Calculated properties

gaseous TaCl4(acac), name: (acetylacetonato)tetrachlorotantalum by ωB97X-D3(BJ) → shortest central atom–ligand distance d(Ta–Cl) 2.291 Å, longest Ta(center)–Cl(ligand) distance 2.332 Å, Ta–O distance (center to ligand) 2.049 Å, minimum bond angle θ(Cl–Ta–Cl) 93 degrees, largest ∠Cl–Ta–Cl 169 degrees, narrowest Cl–Ta–O angle 85 degrees
amorphous SiO2 with 4.1 OH per nm², bis(cyclopentadienyl)ruthenium adsorbed on a full inhibitor layer of bis(dimethylamino)dimethylsilane (bound by SiMe2(NMe2)2 + H* → SiC4H12N* + C2H7N; 2.1 per nm²), 1.45 nm² cell, gas at 10 Pa by transition-state theory on r2SCAN+rVV10 (remark: not checked against measurements; one patch of a glass that a learned potential made; the slab has a lower form; with estimated vibrations) → base-10 logarithm of the equilibrium fractional coverage of the intact adsorbate at 250 °C, without reactions -6.3
amorphous 1:1:2 indium-gallium-zinc oxide, In atom (bonded to 6 O; 3.74 Å from the defect) at an O vacancy holding two H (charge 0; as two H on metals; the missing O was bonded to 1 In, 1 Ga and 2 Zn; nearest metals In at 1.9 Å, Zn at 2.4 Å, Zn at 2.4 Å, Ga at 2.7 Å and Zn at 3.4 Å) by r2SCAN (remark: not checked against measurements; a learned potential made the glass; includes a lasting rearrangement of the glass; with the core hole its sign may differ) → ΔE$_B$(In 1s, initial state) with respect to the pristine-film In average 0.06 eV, initial-state chemical shift of the In 1s XPS binding energy from the same atom's defect-free value 0.03 eV
bare (111)-oriented iridium surface, surface Ir atom (bonded to 9 Ir, and to Cl of the adsorbate; level with the adsorbate-free surface's top heavy atom; one of 6 alike) beside reacted SnCl4 (split into Cl3Sn (on Ir) and Cl (on Ir)), coverage 0.98 × 10¹⁴ cm⁻² by r2SCAN on r2SCAN+rVV10 geometries (remark: other products may be lower) → net Bader charge of the iridium atom in the ground state 0.05 e, final-state partial charge on Ir from Bader analysis, including the charge of the core hole -0.11 e, peak-to-peak variation of the initial-state iridium 4f7/2 shift among like atoms 0.17 eV